Computed values

## bare Ru(0001), bis(cyclopentadienyl)dimethylhafnium adsorbed on a full inhibitor layer of (dimethylamino)trimethylsilane (bound by SiMe3(NMe2) → SiC5H14N* + ½ H2; 1.9 per nm²), less one molecule per cell,, 1.57 nm² cell
r2SCAN+rVV10 results
remark: the inhibitors move aside, over an unknown barrier
shortest distance from the molecule's C to the surface's Ru: 2.14 Å
shortest distance from the molecule's Hf to the surface's Ru: 2.64 Å
height of the precursor's Hf above the undisturbed layer's top heavy atom: -2.2 Å
net Bader charge of the adsorbed molecule: -0.33 e